DFT results

Formula	Space group	System	Method	Calculated HOMO-LUMO energy gap ΔEHL [eV]
MoSSe	P6₃mc	neutral missing S atom, calculated in a cell of 24 atoms	PBE+D3(BJ)	0.151
Sn2PtS5Se	P3m1	Sb substituting for Sn (next to 3 S and 3 Se), 25% Sb	rev-vdW-DF2	0.000
TiSnS₃Se	P3m1	Ga substitutional on Sn, on 1 of 4 sublattice sites	PBE+D3(BJ)	0.000
In2Ga4As5Sb	P3m1	Si substituting for As (site 3 of 5), 20% Si	PBE	0.000
YSc2N3	P2/m	C substituting for N (site 4 of 4), 1 in 12	rev-vdW-DF2	0.000
SnSi₁₁	P4̄m2	neutral missing Si atom (site 5 of 6), calculated in a cell of 24 atoms	PW91	0.000
W₃MoSe₄Te₄	Pm	neutral missing Te atom (site 1 of 4), calculated in a cell of 24 atoms	HSE06	0.180
Nb₂AsP	Pc	Ti substitutional on Nb (site 2 of 2), on 1 of 16 sublattice sites	PBE	0.000